TiAlO3 [R-3]
functional: r²SCAN+rVV10
ΔHf: -3.24 eV per atom

Ba4SSe3 [Cmmm], under biaxial strain of +2.4% in the (100) plane, other dimensions fixed
functional: GGA-PBEsol
frequency of the lowest Γ-point optical mode (negative values denote imaginary frequencies): 54.66 cm-1
one-third of the trace of the high-frequency dielectric tensor: 5.241
zero-frequency electronic refractive index (directional average): 2.289

CaRhGa [P4/nmm]
functional: MACE-MPA-0 (machine-learned potential)
average volume per atom: 21.3 Å³/atom

ScCo3C [Pm-3m]
functional: HSE06
theoretical band-gap energy: 0.00 eV

As2BiY3 [P-3m1], (0001)-plane biaxial strain: -0.8%
functional: r²SCAN
mean density of states in a window of roughly ±0.2 eV centred on EF: 0.171 states/eV per atom
E_strain: 1.435 meV/atom
direction-averaged in-plane stress σip (positive for tension): -1.032 GPa

AgIn4LaS8 [R3m]
functional: PET-OMAD-S (machine-learned potential)
shear modulus (VRH average): 13.46 GPa
VRH-averaged elastic modulus E: 37.69 GPa
maximum phonon frequency at Γ (simulation cell): 335.9 cm-1
mixing energy relative to La5AgS8 and In5AgS8 in the F-43m structure: 38.30 meV/atom
isotropic Poisson ratio (VRH): 0.400
aggregate compressional wave velocity VP: 4.097 km s⁻¹

Na2Rh [Fm-3m]
functional: GGA-PBEsol
net spin moment: 0.24 μB per atom

Al2CO [R-3m]
functional: GGA-PBEsol
aggregate compressional wave velocity VP: 10.34 km s⁻¹
transverse elastic wave velocity in the polycrystal: 6.118 km s⁻¹
elastic-constant Debye temperature TD: 937.7 K

GeSc2 [P4/nmm]
functional: HSE06
ΔHf: -0.79 eV per atom

CuSe2Y [P3m1]
functional: r²SCAN
ΔHf: -1.43 eV per atom

BaAgI5Br [P1]
functional: HSE12s
remark: doubtful: the average over energy may be far from the value at the Fermi level itself, and can even change the other way
mean density of states in a window of roughly ±0.2 eV centred on EF: 0.451 states/eV per atom

Ga7PSb6 [I-4m2]
functional: HSE06
theoretical direct band gap: 0.770 eV
hole effective mass mh* harmonically averaged over directions: 0.102 m₀